compound, system, theory, remark, "core-level Mo 3d5/2 binding energy (from the Fermi level, calibrated to one measured line) [eV]", core-level Mo 3d5/2 binding-energy shift (relative to the substrate's own line) [eV]
clean (110) surface of molybdenum, "surface Mo atom (bonded to 10 Mo, and to 3 C and Co of the adsorbate; 0.5 Å above the adsorbate-free surface's top heavy atom) beside intact adsorbed dicobalt hexacarbonyl tert-butylacetylene, coverage 0.65 per nm²", PBEsol ΔSCF on r²SCAN+rVV10 geometries, "its lab check passed, but had no case like this; partly dissociated, with a bond stretched by over 18%", 227.92, 0.02